First-principles data

A surface W atom (bonded to 10 W, and to Cl and P of the adsorbate; 0.1 Å above the adsorbate-free surface's top heavy atom) beside reacted PCl3 (split into P (on W) and 3 × Cl (on W)) on pristine W(110) (adsorbed at a surface density of 0.88 × 10¹⁴ per cm²) was studied in r2SCAN on r2SCAN+rVV10 geometries (remark: other products may be lower), where its net Bader charge of the tungsten atom in the ground state equals 0.29 e and its final-state partial charge on W from Bader analysis, including the charge of the core hole equals -0.26 e.
Within r²SCAN, cleavage along a (100) plane doped with W at Mo sites in molybdenum (space group Im-3m) (2.52 W atoms/nm² (1 per 4 primitive in-plane cells), charge-neutral supercell, cleavage plane between atomic layers 1.58 Å apart, W in the crystal prior to cleavage) (remark: r2SCAN probably overstates the clean faces' magnetism) is found to have a Bader charge on W of -0.18 e, a shortest W-Mo interatomic distance of 2.731 angstrom and an out-of-plane expansion at the sheet of 0.01 angstrom.